{"compound": "NbAlPbSrO6", "space_group": "#216", "method": "OFR2", "electron effective mass [m_e]": 1.06}
{"compound": "CuAgLa2", "space_group": "#123", "method": "PBEsol", "elastic Debye temperature [K]": 175.9}
{"compound": "Sn2VNb3", "space_group": "#38", "method": "PBEsol", "density of states within about 0.2 eV of the Fermi level [states/eV per atom]": 0.565, "shear modulus (Hill average) [GPa]": 81.55, "Young's modulus (Hill average) [GPa]": 209.7, "Poisson's ratio (Hill average)": 0.286, "longitudinal speed of sound in a polycrystal [km/s]": 5.575, "transverse speed of sound in a polycrystal [km/s]": 3.054}
{"compound": "In2Ag", "space_group": "#225", "method": "r2SCAN", "resistivity at 300 K [μΩ cm]": 8}